Experiment gives CuAlO2 (R-3m) a density of 5.104 g/cm³ (rhombohedral, X-ray). Within r2SCAN meta-GGA, delafossite CuAlO2 [R-3m, no. 166] is found to have a theoretical density of 5.14 g/cm^3, a ΔE vs. competing phases of -30 meV/atom and a cohesive energy of 5.58 eV/atom.
Within GGA-PBE, N5 V4 Zr1 [R-3m, no. 166] (without spin polarization) is found to have a theoretical density of 6.46 g/cm^3, a cohesive energy of 6.47 eV/atom and a DOS at the Fermi level of 0.70 per eV per atom.
Within r²SCAN+rVV10, Ag1 Cl6 Cs2 Sc1 [Fm-3m, no. 225] is found to have a theoretical density of 3.75 g/cm^3, a ΔE vs. competing phases of -19 meV/atom and a cohesive energy of 3.86 eV/atom.
Within r2SCAN meta-GGA, In2AlHTe4 [Cm] is found to have a theoretical density of 4.58 g/cm^3, a ΔE vs. competing phases of 64 meV/atom and a cohesive energy of 2.85 eV/atom.
Within r²SCAN+U, Be10 Mn3 O16 [P2/m, no. 10] is found to have a theoretical density of 3.82 g/cm^3 and a ΔE vs. competing phases of 82 meV/atom.
When BiAlO3 (R3c) is measured, the density is 8.201 g/cm³ (perovskite, from unit-cell volume). Within r²SCAN+rVV10, rhombohedral BiAlO3 [R3c] is found to have a theoretical density of 8.58 g/cm^3, a ΔE vs. competing phases of 30 meV/atom and a cohesive energy of 5.31 eV/atom.
Within r2SCAN meta-GGA, F6 Hg1 Na1 [I-4, no. 82] is found to have a theoretical density of 4.52 g/cm^3 and a cohesive energy of 2.16 eV/atom.
Within r²SCAN+rVV10, La1 Te2 Tl1 [Fm-3m, no. 225] is found to have a theoretical density of 7.92 g/cm^3, a ΔE vs. competing phases of 130 meV/atom and a cohesive energy of 4.09 eV/atom.